Computed values

Calculations on La2 Mo1 O6(103) surface (space group I4̄2m) with DFT (r2SCAN) yield an ionization potential of 6.7 eV. With r²SCAN+rVV10, we obtain for In₂Te₅(I) a density of 5.87 g/cm³, an energy above competing phases of -6 meV/atom and a cohesive energy of 2.85 eV/atom. With Meep, on PBEsol, we obtain for Re2IrAl2 (space group I4/mmm) (gap: HSE06) a mask's difference in best focus between two pitches of 6.3 nm and a contrast of the mask's dense lines of 94.6 %. Calculations on H1 I2 K1 (space group P2₁/m) with r²SCANh yield a net magnetic moment of 0.0 μB per atom. With DFT (PBEsol), we obtain for Sc6FeInTe (space group P-6) a volume of 21 Å³ per atom. With r²SCAN+rVV10, we obtain for Au4 Cs1(112) surface (space group Fmmm) a surface energy of 0.6 J/m². With Boltzmann equation in r²SCAN, we obtain for ordered Cs₂Hg₁.₅Zn₁.₅GeSe₆ (space group C2/c) a share of the lattice thermal conductivity that is tunnelling between modes in r2SCAN at 300 K of 43 %, a ratio of the best direction's lattice thermal conductivity to the worst's at 300 K by the Boltzmann equation in r2SCAN of 1.50, a lattice thermal conductivity in its worst direction at 300 K by the Boltzmann equation in r2SCAN of 0.22 W/(m K), a mean width of the phonons, as a share of their frequency, in r2SCAN at 300 K of 6.4 % and a mean lattice thermal conductivity at 300 K by the Boltzmann equation in r2SCAN of 0.30 W/(m K). With isotropic Eliashberg theory in r²SCAN, we obtain for C1 N7 Nb2 Ti6 (space group R3̄m) (spin-orbit: if heavy) a superconducting temperature by isotropic Eliashberg theory of 17.2 K. With r²SCAN+rVV10, we obtain for Ag1 Cd1 Cs1 Se1 Te1(201) surface (space group Pnma) (remark: may be polar) a surface energy of 0.4 J/m². With DFT (r2SCAN), we obtain for Pd3BeZn2 (space group P4/mmm) (spin-orbit: if heavy) a resistivity at 300 K of a square wire 8 nm wide in r2SCAN, with any correction for spin-orbit coupling of 15.2 μΩ cm. Calculations on Ag1 Al4 Ba4 O15 Y3 (space group Cmc2₁) with DFT (r2SCAN) yield a volume of 14 Å³ per atom. With PBEsol, with the gap widened to HSE06's, we obtain for Be1 P2 (space group C2/c) (carriers: electrons) an electronic permittivity with the gap widened to HSE06's of 8.8 and a static permittivity with the gap widened to HSE06's of 9.0. With DFT (r2SCAN), we obtain for Mo3 N4 (space group Pnnm) a formation energy of -0.5 eV per atom. Calculations on orthorhombic BiVO₄ with r²SCAN+U yield a shear modulus of 37 GPa and a Young's modulus of 97 GPa. With DFT (r2SCAN), we obtain for Be13 Mg1 Te14 (space group P3) a volume of 23 Å³ per atom. Calculations on TiMo2C3 (space group P63/mmc) with DFT (PBEsol) yield a resistivity at 300 K of 23 μΩ cm. With DFT (PBEsol), we obtain for B1 Sc2 Se1 Si1 (space group R3m) a bulk modulus of 122 GPa. Calculations on Al12 Li4 Mg1 Zn12 (space group I4̄3m) with DFT (r2SCAN) yield an energy above competing phases of 1 meV/atom and a states at Fermi level of 0.19 per eV per atom. Calculations on Be2 C5 Ti4 (space group P3̄m1) with DFT (r2SCAN) yield a bulk modulus of 251 GPa. Calculations on Nb2 Zr1 (space group P3̄m1) with DFT (r2SCAN) yield a resistivity at 300 K of 68 μΩ cm. With HSEsol, we obtain for As2 Mg1 Zn2 (space group P3̄m1) a static dielectric constant of 27. Calculations on BaSr2Hf6N9 (space group P-3m1) with DFT (r2SCAN) yield a net magnetic moment of 0.0 μB per atom. With DD-r²SCANH with spin-orbit coupling, we obtain for Ga2 In1 P3 (space group I4̄m2) a calculated band gap of 2.2 eV. Calculations on Ir1 Rh1 S3 (space group Pca2₁) (temperature: 600, bands: hse06, carriers: electrons, doping: 19) with perturbation theory (r²SCAN) yield an electronic permittivity, as AMSET was given it of 18.6.